crystal  symmetry  functional  remark  ΔEf [eV per atom]  experimental value
trigonal HgAlSI  P3m1  PET-MAD-S 1.6+D3(BJ) (machine-learned potential)  -  -0.76  -
monoclinic ordered Al0.25In0.75P  Cm  DFT-PBEsol  -  -0.28  -
MoAlB4  Immm  DFT-PBEsol  -  -0.25  -
tetragonal Sr2Au2GeSi  P4mm  optB86b-vdW  -  -0.52  -
trigonal HfV2S3Se3  P3m1  r2SCAN+D3(BJ)  -  -1.17  -
cubic TlRbSe  F-43m  DFT-PBEsol  -  -0.62  -
cubic Zr2MoPt  Fm-3m  SevenNet-l3i5 (machine-learned potential)  -  -0.58  -
monoclinic ordered Zr0.75Ti0.25Si  Pm  DFT-PBEsol  -  -0.96  -
monoclinic titanium orthosilicate  P2/c  DFT-PBEsol  -  -2.91  -
tetragonal BaMg2Cu2  I4/mmm  MS1  -  -0.03  -
tetragonal LiVPd2  P4/mmm  optB86b-vdW  doubtful: it includes the strain energy of another functional's geometry  -0.30  -
trigonal MgHg5S3Se3  P3m1  DFT-PBEsol  -  -0.38  -
hexagonal PdCu3  P6_3/mmc  BEEF-vdW  doubtful: it includes the strain energy of another functional's geometry  -0.07  -
orthorhombic PbSn3TeSe3  Amm2  DFT-r2SCAN  -  -0.43  -
rhombohedral yttrium monoaluminate  R32  DFT-r2SCAN  -  -3.38  YAlO3 (perovskite, Pnma): formation enthalpy = -1813.4 kJ/mol, or -3.7589 eV/atom (298 K)
Sr3YAl8  P3m1  AM05  doubtful: it includes the strain energy of another functional's geometry  -0.26  -
AgAlSnTe3S  P1  DFT-PBEsol  -  -0.30  -
orthorhombic ordered Ba0.25Sr0.75S  Cmmm  DFT-HSE06  -  -2.29  -
LaAg3Au  Imm2  DFT-HSE06  -  -0.31  -
cubic LiTiPtIn  F-43m  DFT-r2SCAN  -  -0.76  -
tetragonal BeCu2SnS4  I-42m  DFT-HSE06  -  -0.61  -
BaCaCdAg  Amm2  DFT-PBEsol  -  -0.25  -
tetragonal ScAgSn2  P4/mmm  r2SCAN+rVV10  doubtful: it includes the strain energy of another functional's geometry  -0.37  -
tetragonal LiAgB2Te4  I-4  DFT-HSE06  -  -0.09  -